Computed values

| compound | system | theory | remark | result |
|---|---|---|---|---|
| layered h-AlN (constrained flat) doped with 8.33 cat.% Be and with O on 8.33% of the anion sites | 0 GPa, Al44Be4N44O4 quasirandom supercell, single configuration | LDA | not checked against measurements | lattice constant a 3.248 angstrom; lattice constant c 4.098 angstrom |
| wurtzite ZnO with 50% Be on the cation sublattice | 0 GPa, Zn24Be24O48 quasirandom supercell, single configuration | r2SCAN+rVV10 | not checked against measurements | lattice constant a 2.959 angstrom; lattice constant c 4.779 angstrom |
| wz-AlN:Mg,Hf with 8.33% Mg and 8.33% Hf as percentages of all cation sites | (0001) thin film under 0% biaxial strain, one quasirandom Al40Mg4Hf4N48 supercell | r2SCAN+rVV10 | not checked against measurements | lattice constant a 3.171 angstrom; lattice constant c 4.999 angstrom |
| planar-constrained hexagonal h-GaN doped with Zr on 6.25% of cation sites and charge-balanced by 2.08% cation vacancies | 0 GPa, Ga44Zr3N48 quasirandom supercell, single configuration | r2SCAN+rVV10 | not checked against measurements | lattice constant a 3.323 angstrom; lattice constant c 4.741 angstrom |
| Cu3Au-type ScIr3 | - | PBEsol | - | a 3.8963 angstrom |
| polar orthorhombic (Pca21) ZrO2 with Zn on 3.12% of the cation sites and compensating vacancies on 1.56% of the O sites | stress-free, one quasi-random Zr31ZnO63 cell | LDA | not checked against measurements | lattice constant a 5.206 angstrom; b-axis lattice constant 5.014 angstrom; lattice constant c 5.043 angstrom |
| wurtzite Al0.67Sc0.33N with 8.33% Y on the cation sublattice | (0001) thin film under -3% biaxial strain, one quasirandom Al28Sc16Y4N48 supercell | PBEsol | not checked against measurements | lattice constant a 3.233 angstrom; lattice constant c 5.190 angstrom |
| NaCl-type AlN with 12.5% Mg and 12.5% Zr substitution on the cation sublattice | 0 GPa, Al36Mg6Zr6N48 quasirandom supercell, single configuration | LDA | not checked against measurements | lattice constant a 4.138 angstrom |